Simulation summary

Q: What does DFT-HSE06 give for trigonal CaMg2P2 (P-3m1, #164)?
A: The calculated direct band gap is 3.19 eV.

Q: What does DFT-r2SCAN give for a (10-11)-oriented surface of hexagonal ScMoN2 (P6_3/mmc, #194)?
A: The vacuum work function is 2.36 eV.

Task: estimate the Meep, on r²SCAN with the gap of HSE06 result for tetragonal Li8Mg3CdSi4Te16 (P-4, #81).
Answer: 248 nm extinction ratio as a wire-grid polarizer 56.9 dB and transmission of the wire grid at 248 nm 41 %

Task: estimate the r²SCAN, Reuss's bound at 300 K result for BaLa4Si3O13 (P63).
Answer: r2SCAN-calculated K_Reuss at 300 K 115.7 GPa